Calculated properties

Compound, Symmetry, Method, Formation energy [eV/atom]
WGaB, Cmcm, r2SCAN meta-GGA, -0.14
RhPt₃Te₆, R3m, r2SCAN+rVV10, -0.42
MoSeS, P3m1, optB86b-vdW, -0.81
RbCsTeF₆, P3, r2SCAN0, -2.66
Ca₂CO₄, Fddd, r2SCAN+rVV10, -2.52
HfGeS₃, P2₁/m, HSE06+D3, -1.18
Cu₂GdRb₃S₄, R3̄m, r2SCAN meta-GGA, -1.33
Mn₂Sr₇O₁₁, I4/mmm, r2SCAN meta-GGA, -2.81